DFT results

## orthorhombic ordered Ga0.75Al0.25As in Pmm2, biaxial ε∥ = -1%, (100) plane
DFT-PBEsol results
directionally averaged hole effective mass (harmonic mean): 0.122 m_e
total energy per atom referenced to zero strain: 2.298 meV per atom
mean in-plane stress σ∥ (positive = tensile): -1.534 GPa

## rhombohedral ordered Si0.5Ge0.5 in R3m, biaxial ε∥ = +1%, (11-20) plane
GFN1-xTB (tight binding) results
remark: doubtful: the gap is so narrow that the bands may be inverted
directionally averaged hole effective mass (harmonic mean): 0.165 m_e

## Cd5HgTe6 in P3m1
DFT-PBE results
directionally averaged hole effective mass (harmonic mean): 0.122 m_e

## tetragonal B4SbAs2P in P-42m
revPBE results
directionally averaged hole effective mass (harmonic mean): 0.243 m_e

## tetragonal ordered PbS0.2Te0.8 in I4/mmm, biaxial ε∥ = -0.75%, (001) plane
DFT-PBE results
directionally averaged hole effective mass (harmonic mean): 0.137 m_e
total energy per atom referenced to zero strain: 1.376 meV per atom
mean in-plane stress σ∥ (positive = tensile): -0.864 GPa

## YF3 in Pm-3m
DFT-PBE results
remark: doubtful
directionally averaged hole effective mass (harmonic mean): 4.329 m_e

## monoclinic potassium hexachlorotellurate
DFT (r2SCAN) results
directionally averaged hole effective mass (harmonic mean): 2.703 m_e

## orthorhombic CdBe4SSe4 in Imm2
DFT-PBE results
directionally averaged hole effective mass (harmonic mean): 0.409 m_e

## tetragonal Pb2HfSnO6 in P4/mmm
RPBE results
directionally averaged hole effective mass (harmonic mean): 1.758 m_e

## monoclinic AgGaSeTe in Cc, biaxial ε∥ = -1.2%, (001) plane
PW91 results
directionally averaged hole effective mass (harmonic mean): 0.094 m_e

## defect chalcopyrite mercury gallium selenide, +1.5% [001] uniaxial strain
DFT-PBEsol results
directionally averaged hole effective mass (harmonic mean): 0.210 m_e
total energy per atom referenced to zero strain: 0.503 meV per atom
uniaxial stress (+ tensile, − compressive): 0.470 GPa

## tetragonal K5Sr2As3 in I4/mmm
PBE+D3(BJ) results
remark: doubtful: the gap is so narrow that the bands may be inverted
directionally averaged hole effective mass (harmonic mean): 0.380 m_e